DFT results

Pt₈Ti (I4/mmm) by DFT-r2SCAN -> proportion of the equilibrium crystal habit covered by {001} faces 2 %
Li2HgSiSe4 (I-42m) by r²SCAN+rVV10 (remark: with most of the surface rearranged) -> proportion of the equilibrium crystal habit covered by {001} faces 4.2 %
Au₂Zr (I4/mmm) by r²SCAN+rVV10 -> proportion of the equilibrium crystal habit covered by {001} faces 4 %
Ti₂Li₂Sb₂O (I4/mmm) by r²SCAN+rVV10 -> proportion of the equilibrium crystal habit covered by {001} faces 49.5 %
Na4NpSe5 (I4/m) by DFT-r2SCAN -> proportion of the equilibrium crystal habit covered by {001} faces 24 %
Y₂PSe (I4₁/amd) by DFT-r2SCAN -> proportion of the equilibrium crystal habit covered by {001} faces 30.2 %
BeZnTe₂ (P4̄m2), face: (0 0 1) by r²SCAN+rVV10 -> proportion of the equilibrium crystal habit covered by {001} faces 0.0 %
Ga₂Cu₂Ca (P4/nmm) by DFT-r2SCAN -> proportion of the equilibrium crystal habit covered by {001} faces 0.8 %
GaMg₂AgTe₄ (I4̄2m) by r²SCAN+rVV10 -> proportion of the equilibrium crystal habit covered by {001} faces 2.1 %
In₂Ir₂Ac (I4/mmm) by r²SCAN+rVV10 -> proportion of the equilibrium crystal habit covered by {001} faces 1.2 %
Sr₄As₂O (I4/mmm) by DFT-r2SCAN -> proportion of the equilibrium crystal habit covered by {001} faces 28.2 %
Al₈Ni₄Li (I4/mmm) by r²SCAN+rVV10 -> proportion of the equilibrium crystal habit covered by {001} faces 0.1 %
Zr3TiO8 (I-42m) by DFT-r2SCAN -> proportion of the equilibrium crystal habit covered by {001} faces 8.3 %
SnCd₂GeP₄ (I4̄) by r²SCAN+rVV10 -> proportion of the equilibrium crystal habit covered by {001} faces 1 %
chalcopyrite CuAlS2 (I-42d) by DFT-r2SCAN -> proportion of the equilibrium crystal habit covered by {001} faces 0.0 %
Zn₇Rh₂Ba₃ (I4/mmm) by DFT-r2SCAN -> proportion of the equilibrium crystal habit covered by {001} faces 44.6 %